compound	case	theory	remark	¹⁷O quadrupolar coupling constant C_Q [MHz]	EFG asymmetry parameter η
reduced-density amorphous InGaZnO4 (ρ = 5.24 g cm⁻³)	O atom (bonded to 2 In and 2 Ga; 3.19 Å from the defect) at an O vacancy (charge +2; the missing O was bonded to 2 In and 2 Zn; nearest metals Zn at 2.3 Å, Zn at 3.1 Å, In at 3.1 Å and In at 3.2 Å)	DFT-r2SCAN	such values missed their lab check; a learned potential made the glass	2.63	0.79